Computed values

compound, case, method, remark, result
reaction Ir(acac)(CO)2* → Ir(CH3C(O)CC(CH3)O)(CO)2* + H* on Ir(211) precovered with 6.6 CH3 per nm², "1.82 nm² cell, acac: acetylacetonate", harmonic transition-state theory on RPBE//rev-vdW-DF2, "may be too fast, as any rise to the separated fragments isn't counted", "common logarithm of the reaction probability per surface collision from the gas phase at 300 °C, layer blocking not included -28.4"
reaction CH3CH(CH3)OH* → CH3CH(CH2)OH* + H* on Ru(0001) precovered with 2.9 TMM per nm², "1.02 nm² cell, tmm: trimethylenemethane", harmonic transition-state theory on RPBE//rev-vdW-DF2, "may be too fast, as any rise to the separated fragments isn't counted", "common logarithm of the reaction probability per surface collision from the gas phase at 300 °C, layer blocking not included -29.5"
the reaction MoCl4* → MoCl3* + Cl* on Mo(321) precovered with 12.6 NH per nm², 1.11 nm² cell, harmonic transition-state theory on RPBE//rev-vdW-DF2, "any barrier to entering the layer is left out; may be too fast, as any rise to the separated fragments isn't counted", "common logarithm of the reaction probability per surface collision from the gas phase at 300 °C, layer blocking not included 0.0"
reaction Rh(hfac)(CO)2* → Rh(CO)2* + hfac* on Rh(111) precovered with 23.5 B per nm², "1.57 nm² cell, hfac: hexafluoroacetylacetonate", harmonic transition-state theory on optB88-vdW//rev-vdW-DF2, "the same calculation in rev-vdW-DF2 missed its lab check on clean surfaces' barriers; the layer has a lower arrangement that the search missed; the saddle has no imaginary mode on a rigid slab; the surface itself rearranges; the search may have missed a lower arrangement of the layer; DFT didn't follow the whole path; an earlier saddle may be higher; may be too fast, as any rise to the separated fragments isn't counted", log10 of the fraction of gas-phase collisions with the surface that lead to reaction at 300 °C 0.0